When monoclinic OsSbSe in P21/c (temperature: 300) is calculated with PBEsol, the lattice thermal conductivity along the most conductive direction at 300 K from the Boltzmann transport equation with PBEsol is 24.94 W/(m K), the average lattice thermal conductivity of the isotopically pure crystal at 300 K (BTE, PBEsol) is 23.03 W/(m K), the proportion of heat-carrying phonon scattering caused by 4-phonon interactions at 300 K (Peierls-Boltzmann equation, DFT-PBEsol) is 2.2 %, the MFP above which phonons contribute half of κL at 300 K from the Boltzmann transport equation with PBEsol is 98.3 nm, the phonon thermal conductivity in the a direction at 300 K from the BTE with PBEsol force constants is 22.63 W/(m K) and the lattice thermal conductivity along the b axis at 300 K from the Boltzmann transport equation with PBEsol is 20.68 W/(m K).

When orthorhombic BiCuTe2 in Pnma is calculated with r2SCAN, the theoretical Eg is 0.41 eV.